wurtzite ZnO [P63mc], Si on Zn's site next to a vacancy of Zn, charge +2, spin 1, about Cs symmetry, nucleus: Zn with 4 O at 1.94 to 2.00 Å, 2.0 Å from the atom with the most spin, mean of 2 alike, the higher in isotropic coupling's size of 2 such / PBEsol on HSE06 geometries / eQV_zz/h (⁶⁷Zn): 11.5 MHz / atomic spin population (Voronoi partitioning): 0.019 electrons